DFT results

[GGA-PBEsol] ordered Na2AlScTe1.5Se2.5 [Cm]: excess enthalpy over a mechanical mixture of P2/m Na2AlScTe4 and P2/m Na2AlScSe4 = 23.28 meV atom⁻¹
[vdW-DF2] Na2AlScTeSe3 [C2/m] (remark: doubtful: it includes the strain energy of another functional's geometry): excess enthalpy over a mechanical mixture of P2/m Na2AlScTe4 and P2/m Na2AlScSe4 = 23.52 meV atom⁻¹